compound & symmetry & case & theory & remark & result \\
\hline
Lu & P63/mmc & - & r2SCAN meta-GGA & - & Raman shift Δν̃ of the most intense peak 75 cm⁻¹ \\
BaAg2SiSe2S2 & C2 & holes in the valence band & r²SCAN + SOC & - & max. power factor/τ (T = 300 K) 2.8 ×10¹⁰ W/(m K² s); max. power factor/τ (T = 600 K) 7.5 ×10¹⁰ W/(m K² s); max. power factor/τ (T = 900 K) 14 ×10¹⁰ W/(m K² s) \\
BaSr2Te3 & P-3m1 & electron transport & r²SCAN + SOC & - & max. power factor/τ (T = 300 K) 10 ×10¹⁰ W/(m K² s); max. power factor/τ (T = 600 K) 28 ×10¹⁰ W/(m K² s); max. power factor/τ (T = 900 K) 48 ×10¹⁰ W/(m K² s) \\
Cu2HgSnS4 & Pmn2_1 & at 300 K & r2SCAN meta-GGA & - & lattice thermal conductivity κ_L of an individual 100 nm crystallite along the a axis 1.4 W/m-K; intragranular κ_lat along the b axis (grain size 100 nm) 0.93 W/m-K; intragranular κ_lat along the c axis (grain size 100 nm) 1.1 W/m-K \\
Ni2MnPtO8 & P2/m & at 600 K & r²SCAN+U & - & phonon frequency below which 50% of the heat is carried for a grain size of 100 nm 108 cm⁻¹; phonon frequency below which 90% of the heat is carried for a grain size of 100 nm 288 cm⁻¹ \\
PdAu2Zn2 & R-3m & - & r2SCAN meta-GGA & - & plasma energy ħω_p 6.9 eV; ⟨v_F²⟩^(1/2) 1.19 ×10⁶ m/s; logarithmic average phonon frequency ω_log 6.5 meV; ħω̄_2 11 meV; electron-phonon coupling constant λ times mean square phonon energy 35 meV²; λ-weighted median phonon energy 6.4 meV \\
Li8GeO6 & P6_3cm & at 300 K & r2SCAN meta-GGA & - & median mean free path of heat-carrying phonons 36 nm; v_median of heat-carrying phonons 4.4 km s⁻¹; median phonon lifetime (heat-carrying modes) 7.9 ps \\
HgCd2SeS2 & Cmc2_1 & - & r²SCAN and r²SCAN+rVV10 & - & electronic contribution to the dielectric constant 6.80; ionic dielectric constant ε_ion 5.25; optical index n 2.61; linear birefringence 0.021; reflectivity below the band gap 0.199; electronic part of the polarisability (α_el) 24.8 Å³ per formula unit \\
SrYAl3O7 & Cmm2 & - & r2SCAN meta-GGA & signs depend on the cell's orientation & ionic contribution to the Pockels coefficient r33 0.57 pm/V; ionic contribution to the Pockels coefficient r13 0.36 pm/V; ionic contribution to the Pockels coefficient r51 0.12 pm/V; ionic contribution to the Pockels coefficient r23 0.32 pm/V; ionic contribution to the Pockels coefficient r42 -0.04 pm/V \\
Zn2SnO4 & P4122 & - & r2SCAN meta-GGA & - & maximum e_33 over all directions 0.00 C/m²; piezoelectric coefficient d_33 maximized over crystal orientation 0.0 pC/N; maximum shear piezoelectric coefficient d 0.7 pC/N; abs(d_h) 0.0 pC/N; maximum longitudinal piezoelectric voltage coefficient g_33* 0.0 mV m/N; highest electromechanical coupling constant K² (thickness mode) 0.0 % \\
LaIn(AsO4)2 & I-4 & - & r2SCAN meta-GGA & - & NLO coefficient d_powder 0.34 pm/V; maximum SHG coefficient d for parallel pump and harmonic polarizations 0.46 pm/V; nonlinear optical Miller delta δ_M 0.012 pm/V \\
GaVO2 & C2/m & - & r²SCAN+U & - & enthalpy of formation -1.89 eV/atom \\